Computed values

formula; symmetry; system; theory; remark; result
tetragonal PdAu4Ag4; I4/mmm; lithium replacing silver (Li_Ag), 1 in every 12 substituted; r²SCAN; -; DOS within ~0.4 eV of EF 0.225 states/eV per atom
Hf2MnCo3; P63/mmc; -; r²SCAN; not the ground state; "DOS within ~0.4 eV of EF 0.889 states/eV per atom; spin polarization P close to the Fermi level -26.49 %; largest local magnetic moment (spin contribution) 2.889 μB"
tetragonal La2Pd5Si2; P4/mmm; -; HSE06; -; DOS within ~0.4 eV of EF 0.369 states/eV per atom
In3Te4; R-3m; Au substituting for In (site 2 of 2), 1 in 12; GAM; doubtful; DOS within ~0.4 eV of EF 0.324 states/eV per atom
tetragonal VAu7Cu8; I4/mmm; intermediate defect pair; HISS; -; "DOS within ~0.4 eV of EF 0.234 states/eV per atom; spin polarization P close to the Fermi level -4.08 %; largest local magnetic moment (spin contribution) 2.578 μB"
Pt3SSe3Te2; Cm; neutral Pt vacancy (next to 5 Se and 1 Te), 27-atom cell; rev-vdW-DF2; doubtful: the average over energy may be far from the value at the Fermi level itself, and can even change the other way; DOS within ~0.4 eV of EF 0.287 states/eV per atom
MoRu5; P-6m2; -; r²SCAN; -; DOS within ~0.4 eV of EF 0.892 states/eV per atom
hexagonal CrP; P-6m2; sulfur replacing phosphorus (S_P), dopant: S, 12.5%; vdW-DF-cx; -; DOS within ~0.4 eV of EF 0.582 states/eV per atom